{"compound": "cubic IrAsSe", "space_group": "P213", "method": "DFT-HSE06", "calculated bandgap energy [eV]": 2.13}
{"compound": "cubic Sn4Cu3SrO12", "space_group": "Im-3", "method": "DFT-HSE06", "V/N [Å3/atom]": 11.3}
{"compound": "cubic SnBaO3", "space_group": "Pm-3m", "method": "r²SCAN+rVV10", "m_e* [m0]": 0.21, "measured": "SnBaO3 (cubic perovskite, Pm-3m): electron mass = 0.19 m_e (film, 1.6e+19 carriers per cm³, n-type doped)"}
{"compound": "rhombohedral SmGeO", "space_group": "R-3m", "system": "(01-12) face", "method": "DFT-r2SCAN", "surface formation energy [J/m2]": 1.01}
{"compound": "L12 Al3Sc", "space_group": "Pm-3m", "system": "(221) face", "method": "DFT-r2SCAN", "surface formation energy [J/m2]": 1.50}
{"compound": "monoclinic perovskite ScBiO3", "method": "DFT-HSE06", "calculated direct band gap [eV]": 4.18, "mass density [g/cm^3]": 7.26, "decomposition energy ΔE_d (compound minus competing phases) [meV/atom]": 36}
{"compound": "tetragonal GaInMgTe4", "space_group": "I-4", "system": "(101) face", "method": "r²SCAN+rVV10", "remark": "may be polar", "surface formation energy [J/m2]": 0.59}
{"compound": "cubic CrW3", "space_group": "Fm-3m", "method": "DFT-r2SCAN", "mass density [g/cm^3]": 16.82, "decomposition energy ΔE_d (compound minus competing phases) [meV/atom]": 123, "cohesive energy (E_coh) [eV per atom]": 6.72, "electronic DOS g(E_F) [per eV per atom]": 0.33}
{"compound": "hexagonal Sn3BaO4", "space_group": "P-62c", "system": "temperature: 300", "method": "PET-MAD, anharmonic (SCPH), on a structure that the potential relaxed and DFT didn't", "MLIP-based SCPH anharmonicity σ at T = 300 K excluding zero-point fluctuations": 0.22}
{"compound": "tetragonal CrGeSbO6", "space_group": "P42nm", "method": "DFT-HSE06", "net magnetization [μB per atom]": 0.00}
{"compound": "tetragonal Ni2BaP2", "space_group": "I4/mmm", "system": "(103) face, no spin", "method": "DFT-r2SCAN", "surface formation energy [J/m2]": 0.71}
{"compound": "GaSiTe", "space_group": "P-3m1", "method": "DFT-r2SCAN", "V/N [Å3/atom]": 29.5}
{"compound": "Hf3N4", "space_group": "I4/mmm", "method": "DFT-r2SCAN", "shear elastic modulus [GPa]": 154, "modulus of elasticity [GPa]": 381}
{"compound": "triclinic AuBiCl6", "space_group": "P-1", "method": "r²SCAN+rVV10", "ΔH_f [eV per atom]": -0.88}
{"compound": "LiRuIn2", "space_group": "Fm-3m", "method": "DFT-r2SCAN", "mass density [g/cm^3]": 8.30, "decomposition energy ΔE_d (compound minus competing phases) [meV/atom]": 54, "cohesive energy (E_coh) [eV per atom]": 3.38, "electronic DOS g(E_F) [per eV per atom]": 0.49}
{"compound": "orthorhombic In2Co", "space_group": "Fddd", "method": "r²SCAN+rVV10", "ΔH_f [eV per atom]": 0.03}
{"compound": "hexagonal Pt4PrB", "space_group": "P6/mmm", "method": "DFT-r2SCAN", "K_0 [GPa]": 196}
{"compound": "tetragonal AlGaCu2Se4", "space_group": "I-4", "method": "the study of doping limits (r²SCAN, against HSE06's band edges)", "n-type doping limit below the conduction band minimum [eV]": 0.75, "p-type pinning energy relative to the VBM [eV]": -0.28, "larger of the doping-limit offsets E_C − E_lim(n) and E_lim(p) − E_V [eV]": 0.75}
{"compound": "Ca11Pb(O2)6F12", "space_group": "P1", "method": "DFT-r2SCAN", "mass density [g/cm^3]": 3.68, "decomposition energy ΔE_d (compound minus competing phases) [meV/atom]": 69, "cohesive energy (E_coh) [eV per atom]": 5.01}
{"compound": "tetragonal V2Ba2O5", "space_group": "P4/mmm", "method": "DFT-r2SCAN", "calculated bandgap energy [eV]": 0.00}
{"compound": "tetragonal MoB", "space_group": "I41/amd", "system": "(105) face", "method": "DFT-r2SCAN", "surface formation energy [J/m2]": 3.09}
{"compound": "monoclinic VZrO4", "space_group": "P2/c", "method": "r²SCAN+rVV10", "m_e* [m0]": 2.92}
{"compound": "triclinic KTeS3", "space_group": "P-1", "method": "DFT-r2SCAN", "V/N [Å3/atom]": 29.9}
{"compound": "tetragonal Ag3La20LiS32", "space_group": "I-4", "method": "r²SCANh", "ΔH_f [eV per atom]": -2.34}